DFT results

formula	symmetry	system	method	remark	result
single Ni atom on freestanding 1T-PtS2 monolayer with two S vacancies at nearest sites on opposite faces	-	initial adsorption site, periodic layer of 46 atoms per supercell	HSE06+rVV10 on r2SCAN+rVV10 geometries	-	highest filled level relative to the vacuum (on the atom's side) -6.17 eV; lowest empty level relative to the vacuum (on the atom's side) -4.93 eV
gas-phase protolysis Pt(acac)2 + HCl → Pt(acac)Cl + Hacac	-	Hacac: acetylacetone (enol), acac: acetylacetonate	ωB97X-D3(BJ)	-	Pt-Cl distance (new bond in the first product) 2.22 Å; Pt-Cl Mayer bond order (new bond in the first product) 0.96; Hirshfeld charge on the Pt in the first product 0.23 e; H-O distance (new bond in the second product) 1.01 Å; H-O Mayer bond order (new bond in the second product) 0.86
F-43m GaAs containing 3.4×10²⁰ cm⁻³ of N_As defects (1.56% of As sites)	-	periodically repeated neutral dopants, lattice constants fixed at the undoped r2SCAN values, no SOC	r²SCAN	not checked against measurements	band velocity relative to the undoped band's (corrected for the array's band folding, conduction band, at the level that one electron per dopant would reach) 0.96; spectral weight kept by the unfolded band (conduction band, at the level that one electron per dopant would reach) 95 %; share of the band on N (conduction band, at the level that one electron per dopant would reach) 2.1 %; share of the band on the replaced atom before doping (conduction band, at the level that one electron per dopant would reach) 0.6 %
reaction of MoO2I2 with HCl to form MoO2ClI and HI in the gas phase	-	-	PW6B95-D3(BJ)//ωB97X-D3(BJ)	the same calculation in ωB97M-V missed its lab check on activation energies	activation enthalpy at 298 K (from separated reactants, singlet path) 56.3 kJ/mol
metathesis reaction MoI4 + BH3 → MoHI3 + BH2I in the gas phase	-	-	PBE0-D3(BJ)//ωB97X-D3(BJ)	not checked against measurements	reaction enthalpy at 298 K 54.5 kJ/mol
aqueous conversion of [TiF2(H2O)4]²⁺ (octahedral, singlet) to [TiF2(H2O)5]²⁺ (pentagonal bipyramidal, singlet)	-	equation balanced using liquid H2O	ωB97M-V/SMD//B3LYP-D4 with no outer waters	not checked against measurements	standard Gibbs energy change at 25 °C 24.7 kJ/mol
neutral Br atom interacting with a neutral Pd atom in vacuum	-	zero of energy at infinitely separated atoms, lowest electronic state obtained	scalar-relativistic Hartree-Fock	not checked against measurements	interaction energy (0.7 Å apart) 776.6 eV; interaction energy (0.8 Å apart) 481.0 eV; interaction energy (0.9 Å apart) 298.2 eV; interaction energy (1 Å apart) 183.1 eV; interaction energy (1.1 Å apart) 113.4 eV; interaction energy (1.2 Å apart) 71.31 eV
metathesis reaction TaI5 + AlH(CH3)2 → TaHI4 + Al(CH3)2I in the gas phase	-	-	collision theory for hard spheres 5 Å across	not checked against measurements; no saddle was found, and the real rate may be far lower	log10 of an upper bound on the rate constant in cm³ molecule⁻¹ s⁻¹ (100 °C, high-pressure limit) -9.5; log10 of an upper bound on the rate constant in cm³ molecule⁻¹ s⁻¹ (200 °C, high-pressure limit) -9.5; log10 of an upper bound on the rate constant in cm³ molecule⁻¹ s⁻¹ (300 °C, high-pressure limit) -9.4; log10 of an upper bound on the rate constant in cm³ molecule⁻¹ s⁻¹ (400 °C, high-pressure limit) -9.4
amorphous oxide with a metal composition of In:Ga:Zn = 1:3:2	-	Zn atom (bonded to 5 O at 1.93 to 2.16 Å), quenched, defect-free, sample ID 2	LAK on r2SCAN geometries	such values missed their lab check; a learned potential made the glass	quadrupole coupling C_Q of ⁶⁷Zn 8.7 MHz
alpha-alumina	-	V_Al, charge +1, spin 1, about C1 symmetry, nucleus: Al with 6 O at 1.81 to 2.00 Å, 1.93 Å from the atom with the most spin	DD-PBE0 on HSE06 geometries	the state is in doubt	quadrupole coupling eQVzz/h of ²⁷Al 4.37 MHz; net spin on the atom (in its Voronoi cell) -0.007 electrons
otherwise adsorbate-free Si(001)(2×1)	-	band of the bend of GeH bonded to three Si (4 modes per cell) at the reacting site before the step H* + H* → H2(g) (at neighbouring atoms of two dimers in one row (Ge-H and Ge-H)), computational cell 2.4 nm² in area	GGA-PBEsol	not checked against measurements	infrared intensity (per cell, field normal to the surface) 0.0 km/mol
oxygen interstitial in melt-quenched amorphous InGaZnO4 (270 K/ps)	-	peroxide site, bond lengths at q = 0: O–Zn 1.91 and 1.98 Å on one end, O–Ga 1.91 Å and O–Zn 2.16 Å on the other	HISS	a learned potential made the glass; not checked against measurements, and a related check on crystals missed; a single hole may be bound too weakly; one site in one model	effective correlation energy U -0.71 eV
Ni5Ga3Sn2	#63	r2SCAN-optimized geometry with lattice parameters a < c < b	HSE06 + Boltzmann transport with a constant mean free path	not checked against measurements	transverse orbital magnetoresistance Δρ/ρ (averaged over three axes, with field times mean free path at 100 T nm) 3.4 %; transverse orbital magnetoresistance Δρ/ρ (averaged over three axes, with field times mean free path at 1000 T nm) 63 %; longitudinal orbital magnetoresistance Δρ/ρ (averaged over three axes, with field times mean free path at 100 T nm) 2.0 %; longitudinal orbital magnetoresistance Δρ/ρ (averaged over three axes, with field times mean free path at 1000 T nm) 25 %
amorphous In-Ga-Zn oxide (In:Ga:Zn = 2:2:1)	-	O atom (bonded to 1 Ga and 2 Zn; 3.99 Å from the defect) at interstitial H (charge +1; as a hydroxyl; nearest metals Ga at 2.3 Å, Ga at 2.5 Å, Zn at 2.6 Å, In at 2.7 Å and Zn at 3.2 Å)	HSE06 on r2SCAN geometries	such values missed their lab check; a learned potential made the glass	quadrupole coupling C_Q of ¹⁷O 5.36 MHz
(101) surface of α-cristobalite SiO2 with a single-silanol density of 4.9 nm⁻²	-	etch step (*O)3Hf(OH) + HCl(g) → (*O)3HfCl + H2O(g) (HCl replacing OH; Hf in place of the reacting Si atom), simulation box with 1.63 nm² in-plane area	rev-vdW-DF2//r2SCAN+rVV10	r2SCAN+rVV10 missed its lab check on barriers; a higher saddle may lie on the way; the saddle covers only a later part of the step	activation barrier (from the start of the path) 0.55 eV; transition-state energy (relative to the separated reactants) -0.81 eV; overall barrier (largest rise from any state to a later one, desorption included) 1.02 eV
pristine Cu(100)	-	ordered monolayer of the carboxylic acid C9H18O2 (R-COOH → RCOO* + ½ H2, R = octyl), 4.51 molecules per square nanometre, with 2 in the computational cell	optB88-vdW on rev-vdW-DF2 geometries	not checked against measurements; noisy by about 0.05 eV	work function of the uncoated surface 4.83 eV